Simulation summary

O vacancy with added F near the amorphous Al₂O₃/amorphous InGaZn₄O₇ interface (0.7 angstroms inside the Al₂O₃ (amorphous) from interface 1) was studied in r2SCAN meta-GGA (remark: one site in one model; shallow levels aren't counted), where its equilibrium charge state over the entire bandgap of amorphous InGaZn₄O₇ equals 1 e.
oxygen vacancy (V_O) close to the interface between amorphous HfO₂ and amorphous InGaZn₄O₇ (4.3 Å from interface 2 in a-HfO₂, coordinated by 4 Hf) was studied in HISS (remark: one site in one model; shallow levels aren't counted; a lower structure may be missing), where its equilibrium charge state over the entire bandgap of amorphous InGaZn₄O₇ equals 2 e.